Compound; System; Functional; Remark; Result
clean W(110); "reaction HfCp(NMe2)3 → Hf(C5H5)(NMe2)2* + NMe2* (HfCp(NMe2)3 = (cyclopentadienyl)tris(dimethylamido)hafnium) at a full inhibitor layer of methanesulfonic acid (bound by MeSO3H → CH3SO3* + ½ H2; 6.1 per nm²), less one molecule per cell,, surface cell area 1.48 nm², p = 10 Pa"; transition-state theory on rev-vdW-DF2//r2SCAN+rVV10; "not checked against measurements; a lower path may exist; from a constrained structure, not a true saddle; the inhibitors move aside, over an unknown barrier; with estimated vibrations"; log10 of the rate constant from the adsorbed state in s⁻¹ at 250 °C -51.3
H/Si(110) (1 H on each first-layer Si); reaction Si-H* + SiH3Cl → Si-SiH2Cl* + H2, surface cell area 1.25 nm², p = 10 Pa; transition-state theory on rev-vdW-DF2//r2SCAN+rVV10; "this method missed its lab check on sticking probabilities; with estimated vibrations"; log10 of the rate constant from the adsorbed state in s⁻¹ at 250 °C -8.0
amorphous SiO2 dried to 1.4 free OH per nm², with strained Si atoms exposed; reaction GeCl4 → GeCl3* + Cl*, surface cell area 1.45 nm², p = 10 Pa; transition-state theory on rev-vdW-DF2//r2SCAN+rVV10; "this method missed its lab check on sticking probabilities; one patch of a glass that a learned potential made; the slab has a lower form; with estimated vibrations"; log10 of the rate constant from the adsorbed state in s⁻¹ at 250 °C 7.0
amorphous HfO2 with 6.7 OH per nm²; "reaction O-[C3H9Si]* + Hf(NMe2)4 → O-Hf(NMe2)3* + [C3H9Si]NMe2 (Hf(NMe2)4 = tetrakis(dimethylamido)hafnium) at a full inhibitor layer of (diethylamino)trimethylsilane (bound by SiMe3(NEt2) + H* → SiC3H9* + C4H11N; 2.5 per nm²), 1.19 nm² cell, gas at 10 Pa"; transition-state theory on optB88-vdW//r2SCAN+rVV10; "not checked against measurements; an unconfirmed saddle; one patch of a glass that a learned potential made; other bonds change too; with estimated vibrations"; log10 of the rate constant from the adsorbed state in s⁻¹ at 250 °C -10.4
bare TiN(100) slab; "reaction [C6H6N]* + Ru(tmm)(CO)3 → [C6H6N]Ru(tmm)(CO)2* + CO (Ru(tmm)(CO)3 = tricarbonyl(trimethylenemethane)ruthenium) at a full inhibitor layer of aniline (bound by aniline → C6H6N* + ½ H2; 4.5 per nm²), surface cell area 1.78 nm², p = 10 Pa"; transition-state theory on optB88-vdW//r2SCAN+rVV10; "not checked against measurements; from a constrained structure, not a true saddle; its electronic state is in doubt; with estimated vibrations"; log10 of the rate constant from the adsorbed state in s⁻¹ at 250 °C -43.8
amorphous Ta2O5 substrate (OH coverage 4.7 nm⁻²) bearing the MoCl4* and Cl* fragments of MoCl5 in a relaxed configuration where Mo has pulled one O off the surface; reaction MoOCl4* + H2 → MoHCl4(OH)*, surface cell area 1.27 nm², p = 10 Pa; transition-state theory on ωB97M-V//r2SCAN+rVV10; "not checked against measurements; a higher saddle may lie on the way; one patch of a glass that a learned potential made; the precursor's own reaction is doubtful; the reference surface relaxed to a lower form; the slab has a lower form; with estimated vibrations"; log10 of the rate constant from the adsorbed state in s⁻¹ at 250 °C -9.9
amorphous Al2O3 with 7.2 OH per nm²; "reaction O-[C3H9Si]* + MoO2Cl2 → O-MoOCl2(O[C3H9Si])* at a full inhibitor layer of chlorotrimethylsilane (bound by SiMe3Cl + H* → SiC3H9* + HCl; 2.7 per nm²), 1.11 nm² cell, gas at 10 Pa"; transition-state theory on optB88-vdW//r2SCAN+rVV10; "not checked against measurements; one patch of a glass that a learned potential made; the slab has a lower form; with estimated vibrations"; log10 of the rate constant from the adsorbed state in s⁻¹ at 400 °C 1.8
clean Cu(111); "reaction [CH3S]* + HfCp(NMe2)3 → NMe2* + [CH3S]Hf(C5H5)(NMe2)2 (HfCp(NMe2)3 = (cyclopentadienyl)tris(dimethylamido)hafnium) at a full inhibitor layer of methanethiol (bound by MeSH → CH3S* + ½ H2; 6.1 per nm²), less one molecule per cell,, surface cell area 1.48 nm², p = 10 Pa"; transition-state theory on optB88-vdW//r2SCAN+rVV10; "not checked against measurements; with estimated vibrations"; log10 of the rate constant from the adsorbed state in s⁻¹ at 250 °C -2.8
bare Ru(0001); "reaction Hf(MeCp)2Me(OMe) → Hf(MeCp)2(OMe)* + Me* (Hf(MeCp)2Me(OMe) = methoxo(methyl)bis(methylcyclopentadienyl)hafnium) at a full inhibitor layer of acetic acid (bound by AcOH → C2H3O2* + ½ H2; 7.6 per nm²), less one molecule per cell,, 1.57 nm² cell, gas at 10 Pa"; transition-state theory on optB88-vdW//r2SCAN+rVV10; "not checked against measurements; a surface atom is drawn up, over an unknown barrier; from a constrained structure, not a true saddle; the inhibitors move aside, over an unknown barrier; with estimated vibrations"; log10 of the rate constant from the adsorbed state in s⁻¹ at 250 °C -30.3
amorphous WO3 with 4.1 × 10¹⁴ OH/cm² (model of W native oxide); reaction SiMe2(NMe2)2 → SiMe2(NMe2)* + NMe2* (SiMe2(NMe2)2 = bis(dimethylamino)dimethylsilane), surface cell area 1.46 nm², p = 10 Pa; transition-state theory on HSE06-D3(BJ)//r2SCAN+rVV10; "r2SCAN+rVV10 missed its lab check on sticking probabilities; one patch of a glass that a learned potential made; with estimated vibrations"; log10 of the rate constant from the adsorbed state in s⁻¹ at 250 °C 7.4
Si0.5Ge0.5(100)-(2×1), with one Cl on each dimer atom; reaction Ge2H6 → GeH2(GeH3)* + H*, 1.22 nm² cell, gas at 10 Pa; transition-state theory on ωB97M-V//r2SCAN+rVV10; "r2SCAN+rVV10 missed its lab check on sticking probabilities; a lower, reacted state exists; one random arrangement of the alloy; with estimated vibrations"; log10 of the rate constant from the adsorbed state in s⁻¹ at 250 °C -6.4
amorphous Si3N4 with surface densities of 4.3 NH2 and 4.3 NH per nm²; "reaction Ru(tmm)(CO)3 → Ru(tmm)(CO)2* + CO (Ru(tmm)(CO)3 = tricarbonyl(trimethylenemethane)ruthenium) at a full inhibitor layer of butyltrihydroxysilane (bound by Si(nBu)(OH)3 + NH2* → SiC4H11O3* + NH3; 3.4 per nm²), surface cell area 1.16 nm², p = 10 Pa"; transition-state theory on HSE06-D3(BJ)//r2SCAN+rVV10; "not checked against measurements; from a constrained structure, not a true saddle; its edge-sharing tetrahedra may be unusually reactive; one patch of a glass that a learned potential made; the slab has a lower form; with estimated vibrations"; log10 of the rate constant from the adsorbed state in s⁻¹ at 250 °C -29.8
disordered RuO2 layer on Ru(0001), with 3.8 OH per nm² (a model of ruthenium's native oxide); "reaction O-H* + Ru(tmm)(CO)3 → O-Ru(CO)3(tmm·H)* (Ru(tmm)(CO)3 = tricarbonyl(trimethylenemethane)ruthenium) at a full inhibitor layer of (dimethylamino)trimethylsilane (bound by SiMe3(NMe2) + H* → SiC3H9* + C2H7N; 2.5 per nm²), 1.57 nm² cell, gas at 10 Pa"; transition-state theory on optB88-vdW//r2SCAN+rVV10; "not checked against measurements; a surface atom is drawn up, over an unknown barrier; from a constrained structure, not a true saddle; its electronic state is in doubt; one patch of a glass that a learned potential made; the true top may be higher; with estimated vibrations"; log10 of the rate constant from the adsorbed state in s⁻¹ at 250 °C -8.5
bare Mo(110); "reaction Mo(NtBu)2(NMe2)2 → Mo(NtBu)(NMe2)2* + NtBu* (Mo(NtBu)2(NMe2)2 = bis(tert-butylimido)bis(dimethylamido)molybdenum) at a full inhibitor layer of acetylacetone (enol) (bound by Hacac → C5H7O2* + ½ H2; 3.3 per nm²), 1.54 nm² cell, gas at 10 Pa"; transition-state theory on rev-vdW-DF2//r2SCAN+rVV10; "not checked against measurements; from a constrained structure, not a true saddle; its electronic state is in doubt; the inhibitors move aside, over an unknown barrier; with estimated vibrations"; log10 of the rate constant from the adsorbed state in s⁻¹ at 250 °C -55.2
amorphous TiO2 film surface with an areal OH density of 4.1/nm²; reaction O-H* + RuCpEt(CO)2 → O-RuEt(CO)2* + CpH (RuCpEt(CO)2 = dicarbonyl(cyclopentadienyl)(ethyl)ruthenium), surface cell area 1.46 nm², p = 10 Pa; transition-state theory on ωB97M-V//r2SCAN+rVV10; "r2SCAN+rVV10 missed its lab check on sticking probabilities; a higher saddle may lie on the way; one patch of a glass that a learned potential made; with estimated vibrations"; log10 of the rate constant from the adsorbed state in s⁻¹ at 250 °C -3.4
hydroxylated monoclinic ZrO2(-111) with 4.5 bridging OH nm⁻²; "reaction O-H* + Ru(EtCp)2 → O-Ru(EtCp)* + EtCpH (Ru(EtCp)2 = bis(ethylcyclopentadienyl)ruthenium) at a full inhibitor layer of butylphosphonic acid (bound by BuPO3H2 + OH* → PC4H10O3* + H2O; 4.5 per nm²), surface cell area 1.33 nm², p = 10 Pa"; transition-state theory on rev-vdW-DF2//r2SCAN+rVV10; "not checked against measurements; from a constrained structure, not a true saddle; the reference layer relaxed to a lower form; with estimated vibrations"; log10 of the rate constant from the adsorbed state in s⁻¹ at 250 °C -83.5
amorphous InGaZnO4 film surface with an areal OH density of 6.9/nm²; "reaction O-H* + Ru(tmm)(CO)3 → O-Ru(CO)3(tmm·H)* (Ru(tmm)(CO)3 = tricarbonyl(trimethylenemethane)ruthenium) at a full inhibitor layer of butanethiol (bound by BuSH + OH* → C4H9S* + H2O; 5.2 per nm²), surface cell area 1.16 nm², p = 10 Pa"; transition-state theory on optB88-vdW//r2SCAN+rVV10; "not checked against measurements; from a constrained structure, not a true saddle; one patch of a glass that a learned potential made; the slab has a lower form; with estimated vibrations"; log10 of the rate constant from the adsorbed state in s⁻¹ at 250 °C -35.4